Calculated properties

formula & symmetry & system & theory & remark & result \\
\hline
IrNiCu$_2$Al$_4$ & Cmm2 & neutral vacant Ir site (Va$_\text{Ir}$), 32 atoms/cell & r2SCAN & - & electronic density of states near the Fermi level (within about 0.4 eV) 0.292 states/eV per atom \\
Cu2FeAlO4 & P-3m1 & (10-10) surface, 12.2 Å film & r2SCAN+rVV10 & - & VBM depth below vacuum 4.98 eV \\
BaSr$_4$Zn & P4/mmm & Ga at the Zn position (Ga$_\text{Zn}$), 1 out of 4 & HSE06 & doubtful & substitution energy E$_{sub}$ -0.50 eV \\
Sr2In3Bi2 & C2/m & - & MS1 & - & electronic density of states near the Fermi level (within about 0.2 eV) 0.462 states/eV per atom \\